{"formula": "amorphous SiO2 with 4.1 OH per nm²", "case": "reaction O-H* + MoO2Cl2 → O-MoO2Cl* + HCl at a full inhibitor layer of tris(dimethylamino)(methyl)silane (bound by SiMe(NMe2)3 + H* → SiC5H15N2* + C2H7N; 1.4 per nm²), less one molecule per cell,, 1.45 nm² cell, gas at 10 Pa", "xc": "transition-state theory on HSE06-D3(BJ)//r2SCAN+rVV10", "remark": "not checked against measurements; one patch of a glass that a learned potential made; the slab has a lower form; with estimated vibrations", "Arrhenius activation energy Ea with the adsorbed state as initial state, T = 400 °C [eV]": 0.77, "log10 of the first-order rate constant for reaction of the adsorbed species, in s⁻¹, at 400 °C": 7.5, "log10 of the reverse rate constant in s⁻¹ at 400 °C": 8.7, "Arrhenius activation energy for desorption of the gaseous product at 400 °C [eV]": 0.52, "base-10 logarithm of the product desorption rate constant in s⁻¹ at 400 °C": 12.1, "log10 of the probability of reaction per gas-surface collision at 400 °C": -3.6}
{"formula": "reaction Cu(dmap)* → Cu(CH3N(CH3)CH2CH(CH2)O)* + H* on Al-terminated θ-CuAl2(001)", "case": "dmap: 1-dimethylamino-2-propoxide", "xc": "rev-vdW-DF2", "remark": "this method puts whole depositions too far uphill", "reaction energy E_rxn, non-interacting separate adsorbates [eV]": 0.19}